DFT results

TiAl [Pmma] by r²SCAN → magnetic moment per atom 0.00 μ_B/atom
monoclinic Ni<sub>5</sub>Zn [No. 12] by r²SCAN → magnetic moment per atom 0.47 μ_B/atom
tetragonal Ba(O<sub>2</sub>)<sub>5</sub> [No. 123] by r2SCAN+rVV10 → magnetic moment per atom 0.00 μ_B/atom
trigonal Pu<sub>2</sub>PoO<sub>6</sub> [No. 164] by r²SCAN → magnetic moment per atom 0.00 μ_B/atom